1. low-density amorphous InGaZnO4 (5.53 g/cm³), O atom (bonded to 2 In and 1 Ga; 3.10 Å from the defect) at an O vacancy (charge 0; the missing O was bonded to 1 In, 1 Ga and 2 Zn; nearest metals Ga at 1.6 Å, Zn at 1.8 Å, In at 2.2 Å, Zn at 2.6 Å and Ga at 3.5 Å): LAK on r²SCAN geometries (remark: such values missed their lab check; a learned potential made the glass) ¹⁷O QCC (C_Q) 4.66 MHz